When the C_i^{×} defect in tetragonal americium (I4/mmm, no. 139) (32-atom cell, from the pure elements) is calculated with DFT-PBEsol, the formation enthalpy is 0.69 eV.
We ran DFT-PBEsol on a neutral Lu-on-Ir antisite in Lu2Ir2O7 (Fd-3m) (44-atom cell, from the pure elements) and found that its formation enthalpy is -6.15 eV.
We ran AM05 on a neutral As vacancy (site 3 of 5) in In7GaP3As5 (P1) (32-atom cell, from the pure elements) (remark: doubtful: it includes the strain energy of another functional's geometry) and found that its formation enthalpy is 2.44 eV.
When a neutral Tl interstitial in Li2ThTl2S4 (C2/m) (36-atom cell, from the pure elements) is calculated with DFT-HSE06 (remark: doubtful: it includes the strain energy of another functional's geometry), the formation enthalpy is 1.70 eV.
We ran MS1 on a neutral Pt-on-Si antisite (next to 4 Mo and 2 Pt) in MoPt2Si3 (Pmc21) (24-atom cell, from the pure elements) (remark: doubtful: it includes the strain energy of another functional's geometry) and found that its formation enthalpy is 2.34 eV.
We ran r2SCAN+D3(BJ) on the Sc_Zn^{×} defect (site 1 of 2) in rhombohedral AlZn3Sc4 (R-3m, no. 166) (32-atom cell, from the pure elements) and found that its formation enthalpy is 2.06 eV.
When a neutral H interstitial in Cd3ZnS4 (Cc) (32-atom cell, from the pure elements) is calculated with DFT (LDA) (remark: doubtful: it includes the strain energy of another functional's geometry), the formation enthalpy is 1.51 eV.
When the Ga_Al^{×} defect in tetragonal AlGaBaS4 (P4/nbm, no. 125) (28-atom cell, from the pure elements) is calculated with DFT (LDA), the formation enthalpy is 1.05 eV.
When a neutral Ga vacancy (site 1 of 4) in In4Ga4As7Sb (Pm) (32-atom cell, from the pure elements) is calculated with N12 (remark: doubtful: it includes the strain energy of another functional's geometry), the formation enthalpy is 2.39 eV.
We ran DFT-HSE06 on the Mg_i^{×} defect in orthorhombic AuMg2 (Pnma, no. 62) (24-atom cell, Mg-rich) (remark: doubtful: it includes the strain energy of another functional's geometry) and found that its formation enthalpy is 1.62 eV.
When the V_Si^{×} defect (4-fold site) in orthorhombic SnGe2Si3N8 (Imm2, no. 44) (28-atom cell, from the pure elements) is calculated with DFT-PBEsol (remark: doubtful: the cell, or its vacuum, may be too small for this result), the formation enthalpy is 8.12 eV.
We ran MACE-MPA-0+D3(BJ) (machine-learned potential) on the Cs_i^{×} defect in trigonal LiCsTeCl6 (P312, no. 149) (27-atom cell, from the pure elements) and found that its formation enthalpy is -2.52 eV.
When the V_Te^{×} defect in cubic Pd7Te (Fm-3m, no. 225) (32-atom cell, Te-rich) is calculated with DFT-r2SCAN, the formation enthalpy is 2.14 eV.
When the V_Ir^{×} defect (next to 11 Ir and 1 Pt) in tetragonal PtIr8 (I4/mmm, no. 139) (27-atom cell, Ir-rich) is calculated with r2SCAN+D3(BJ), the formation enthalpy is 1.81 eV.
When the La_Mg^{×} defect (site 2 of 2) in hexagonal LaMg2 (P6_3/mmc, no. 194) (36-atom cell, La-rich) is calculated with DFT-PBEsol, the formation enthalpy is 0.26 eV.
We ran DFT-HSE06 on the W_Nb^{×} defect (site 2 of 2) in orthorhombic Al12WNb2Ti (Cmm2, no. 35) (48-atom cell, from the pure elements) (remark: doubtful: it includes the strain energy of another functional's geometry) and found that its formation enthalpy is 1.28 eV.